Calculations on the reaction Mo(C6H6)2* → Mo(cyclo[CCHCHCHCHCH])(C6H6)* + H* on Mo(110) precovered with 4.6 H per nm² (A = 1.75 nm²) with harmonic transition-state theory on rev-vdW-DF2 (remark: this method missed its lab check on clean surfaces' barriers; any barrier to entering the layer is left out; may be too fast, as any rise to the separated fragments isn't counted) yield a log10 γ (reaction probability per gas-phase collision with the surface, no blocking by the layer, 300 °C) of 0.0.

Calculations on the reaction Ru(EtCp)(dmpd)* → Ru(cyclo[C(CHCH3)CHCHCHCH])(dmpd)* + H* on Ru(0001) precovered with 0.6 (EtCp) per nm² (1.59 nm² cell, dmpd: 2,4-dimethylpentadienyl) with harmonic transition-state theory on optB88-vdW//rev-vdW-DF2 (remark: the same calculation in rev-vdW-DF2 missed its lab check on clean surfaces' barriers; any barrier to entering the layer is left out; may be too fast, as any rise to the separated fragments isn't counted) yield a log10 γ (reaction probability per gas-phase collision with the surface, no blocking by the layer, 300 °C) of 0.0.

Calculations on the reaction Rh(acac)3* → Rh(CH3C(O)CHC(CH2)O)(acac)2* + H* on Rh(111) precovered with 5.1 H per nm² (1.57 nm² cell, acac: acetylacetonate) with harmonic transition-state theory on r²SCAN+rVV10//rev-vdW-DF2 (remark: the same calculation in rev-vdW-DF2 missed its lab check on clean surfaces' barriers; any barrier to entering the layer is left out; the slab's lower magnetic state isn't used; may be too fast, as any rise to the separated fragments isn't counted) yield a log10 γ (reaction probability per gas-phase collision with the surface, no blocking by the layer, 300 °C) of 0.0.